We ran rev-vdW-DF2 on Al/Sc-terminated Al3Sc(111) with one Sc atom 2.6 Å below the surface replaced by N (relaxed N position: off-site) and found that its vertical offset of N above the highest atoms of the clean substrate is -3.71 Å, its N offset from the lattice site is 1.95 Å, its shortest N–Al distance is 1.97 Å, its shortest N–Sc distance is 2.21 Å, its atoms-in-molecules (AIM) charge of nitrogen is -2.51 e and its maximum host-atom displacement is 0.16 Å.

We ran r²SCAN+rVV10 on a surface Rh atom (bonded to 9 Rh, and to Al of the adsorbate; level with the adsorbate-free surface's top heavy atom) beside intact adsorbed AlMe2Cl on clean Rh(111) (surface coverage 1.01 nm⁻²) (remark: partly dissociated, with a bond stretched by over 18%; at best metastable, as a reacted form is lower) and found that its d_min(Rh–Rh) is 2.63 Å, its maximum Rh–Rh bond length is 2.79 Å and its surface–adsorbate Rh–Al bond length is 2.46 Å.

We ran DD-PBE0 on V_O in a-In-Ga-Zn-O (In:Ga:Zn = 2:1:1) (171-atom model no. 4) (remark: a learned potential made the glass; not checked against measurements; corrected for the glass's own relaxation) and found that its energy of the conduction band minimum relative to the (+2/0) transition level, between each charge state's most favourable site is -0.02 eV.

When La_{Mg} in MgZn7Se8 (F-43m) (ordered compound, μ_i set to the pure elements) is calculated with r²SCAN with HSE06 band edges (remark: not checked against measurements), the ΔH_f (E_F = E_VBM + E_g/2) is -0.39 eV and the preferred defect charge q with the electron chemical potential at mid-gap is 1 e.

We ran ωB97M-V//ωB97X-D3(BJ) on gaseous CH2Ph (name: benzyl radical) and found that its energy of the relaxed cation relative to the cation at the neutral geometry is -0.10 eV and its negative-ion energy change on relaxing from the neutral's geometry is -0.04 eV.

We ran r²SCAN on a Zn atom (bonded to 4 O and 1 H; to 4 O without the defect; 1.65 Å from the defect) at an O vacancy holding two H (charge 0; as two H on metals; the missing O was bonded to 1 Ga and 2 Zn; nearest metals Zn at 1.5 Å, Zn at 2.7 Å, Zn at 2.8 Å, Zn at 3.5 Å and Ga at 3.5 Å) in am-InGaZnO4 (remark: such values missed their lab check; a learned potential made the glass; the structure isn't a minimum in HSE06; includes a lasting rearrangement of the glass; the sign means little, as η is near 1) and found that its ⁶⁷Zn NMR quadrupolar coupling parameter C_Q is -16.1 MHz and its EFG tensor asymmetry is 0.92.

We ran RPBE//rev-vdW-DF2 on the reaction SiBr3N(CH3)2* → SiBr2N(CH3)2* + Br* on Si-terminated tetragonal MoSi2(112) (remark: not checked against measurements) and found that its ΔE of reaction with adsorbates at infinite separation is -1.42 eV.

When SiBr2N(CH3)2_ads → SiBrN(CH3)2_ads + Br_ads on silicon-terminated Mo3Si(110) is calculated with rev-vdW-DF2 (remark: this method missed its lab check; no saddle was found on the path), the energy of the highest point on the proposed path relative to the adsorbed reactant is 0.23 eV.

We ran PBEsol ΔSCF on r²SCAN+rVV10 geometries on a surface O atom (bonded to 2 Hf, and to Hf of the adsorbate; level with the adsorbate-free surface's top heavy atom) beside the adsorbed product of the step HfCl4 → HfCl3* + Cl* on clean monoclinic HfO2(-111) slab (surface coverage 0.76 nm⁻²) (remark: its lab check passed, but had no case like this; the product may have lower forms) and found that its E_B(O 1s) (adsorbate-free surface E_vac = 0, calibrated to one experimental line) is 535.59 eV and its O 1s CLS relative to the substrate component is -0.06 eV.

We ran DD-PBE0 + transition-state theory with r²SCAN prefactors on O-site vacancy in 1:5 In:Ga amorphous oxide (cation atomic ratio) (180-atom model no. 7) (remark: a learned potential made the glass; not checked against measurements) and found that its activation energy of the defect diffusion coefficient, charge +2, 100–400 °C is 1.18 eV and its log10 of the Arrhenius prefactor of the diffusivity in cm²/s for charge +2 between 100 and 400 °C is -2.9.

We ran HSE06 on r²SCAN geometries on a Ga atom (bonded to 4 O; 3.18 Å from the defect) at interstitial H (charge -1; as a hydroxyl; nearest metals In at 2.6 Å, In at 2.7 Å, In at 2.9 Å, In at 2.9 Å and Ga at 3.2 Å) in amorphous InGaZnO_x (In/Ga/Zn molar ratio 3/2/1) (remark: such values missed their lab check; a learned potential made the glass; it may ionize in a larger cell; metals trap two of the electrons, and in HSE06 such forms are almost never as stable as charge +1) and found that its C_Q (e²qQ/h) of ⁷¹Ga is 21.5 MHz.

When the reaction SiBr2I2* → SiBrI2* + Br* on Si-terminated TaSi2(10-12) is calculated with harmonic transition-state theory on optB88-vdW//rev-vdW-DF2 (remark: the same calculation in rev-vdW-DF2 missed its lab check on barriers; the path may rise further; only an estimate, as no saddle converged; further bonds break past the saddle), the 200 °C forward rate constant, log10(k/s⁻¹) is 10.5, the 300 °C forward rate constant, log10(k/s⁻¹) is 10.9, the 400 °C forward rate constant, log10(k/s⁻¹) is 11.2, the log10(k_rev/s⁻¹) at 300 °C, per site at unit coverages is -1.9 and the log10 of the probability of reaction per surface impingement from the gas at 300 °C is -0.7.

When an isolated neutral Be–V atom pair (positive sign corresponds to δ+ on V, lowest electronic state obtained) is calculated with scalar-relativistic r²SCAN, the electric dipole moment at an internuclear distance of 0.3 Å is 2.09 D, the electric dipole moment at an internuclear distance of 0.35 Å is 2.04 D, the electric dipole moment at an internuclear distance of 0.4 Å is 2.04 D, the electric dipole moment at an internuclear distance of 0.45 Å is 2.07 D, the electric dipole moment at an internuclear distance of 0.5 Å is 2.18 D and the electric dipole moment at an internuclear distance of 0.6 Å is 2.60 D.

We ran r²SCAN on a single interstitial Ru atom in a-Si3N4 (q = +2, ensemble mean over amorphous models, lowest-energy site in each) (remark: a learned potential made the glass; the guest binds to a flaw of the glass in some cells) and found that its electrons lost by Ru according to Bader charge analysis is 0.82 e and its total spin magnetic moment is 0.5 μB.

We ran HSE on the Si dangling bond with one Ge, one O and one Si neighbour near the interface of HfO2/SiO2 on (001)-oriented Si0.75Ge0.25 strained to Si (0.6 Å into the Si0.75Ge0.25 from interface 1, the upper (001) face of Si0.75Ge0.25 against SiO2, total charge 0, reaction: Si-F + H2O → Si-OH + HF) (remark: one path at one site in one model; more than one step, with one saddle converged; not checked against measurements) and found that its activation energy for the reverse reaction, E_a,r is 1.37 eV.

When the reaction O-H* + HfCl4 → O-HfCl3* + HCl on amorphous MoO3 surface bearing 4.1 OH groups per square nanometer, a model of the native oxide on Mo metal (surface cell area 1.46 nm², p = 10 Pa) is calculated with transition-state theory on r²SCAN+rVV10 (remark: this method missed its lab check on sticking probabilities; one patch of a glass that a learned potential made), the Arrhenius activation energy at 250 °C, relative to the adsorbed state is 0.34 eV, the log10(A / s⁻¹) for the reaction from the adsorbed state at 250 °C is 12.6, the decadic logarithm of the rate coefficient in s⁻¹ for reaction out of the adsorbed state at 250 °C is 9.3, the log10 of the backward rate constant (s⁻¹) at 250 °C is 11.7 and the log10 of the reaction probability at 250 °C is -0.1.